- BaGaGe in P-6m2: WC (remark: doubtful: the cell and its end members may not have kept one structure) alloy formation enthalpy from the P6/mmm parent compounds BaGa<sub>2</sub> and BaGe<sub>2</sub> -69.33 meV/atom